DFT results

Q: What does PBEsol give for HgSiSe in P3m1?
A: The bulk modulus is 46 GPa.

Q: What does PET-MAD-S 1.6 (machine-learned potential) give for tetragonal Sc₄IrCu₃ in I4/mmm (I4/mmm-ordered, unlike-pair fraction 42%)?
A: The volume is 16.9 Å³ per atom.